Calculated properties

ordered Sn₀.₇₅Si₀.₁₂₅Ge₀.₁₂₅O₂ (Immm, #71) | HSE06 (remark: doubtful: it includes the strain energy of another functional's geometry) | ΔE_mix vs. Cmmm Sn₃GeO₈ and Cmmm Sn₃SiO₈: 2.255 meV atom⁻¹